amorphous In-Ga oxide (In:Ga = 2:1), O atom (neighbours Ga at 1.82 Å (which has 4 O), Ga at 1.93 Å (5 O), In at 2.09 Å (6 O); 2.7 Å from the defect) at an O vacancy holding one H (charge -1; as H on metal; the missing O was bonded to 1 In and 2 Ga; nearest metals Ga at 1.7 Å, Ga at 1.9 Å, In at 1.9 Å, In at 3.2 Å and In at 3.3 Å) / LAK ΔSCF on r2SCAN geometries (remark: not checked against measurements; a learned potential made the glass; it may ionize in a larger cell; metals trap two of the electrons, and in HSE06 such forms are almost never as stable as charge +1; without the cell's charged background, about 0.2 eV higher per unit of positive charge) / O 1s core-level shift (CLS) from the mean O binding energy in the pristine film -0.01 eV